Computed values

hybrid DFT (HSE06) gives H in an interstitial position complexed with a Si atom occupying an In lattice site in zinc-blende indium phosphide (space group F-43m, No. 216) (charge +1, spin 1/2, about C3v symmetry, nucleus: In with 4 P at 2.54 to 2.59 Å, 6.86 Å from the atom with the most spin, mean of 3 alike) (remark: this charge is never the stable one; the isotropic part lacks core polarization) a principal ¹¹⁵In hyperfine coupling constant of smallest magnitude of 107 MHz, an A(¹¹⁵In) principal value (second largest in magnitude) of 108 MHz and a largest-magnitude principal component of the indium-115 hyperfine interaction of 130 MHz.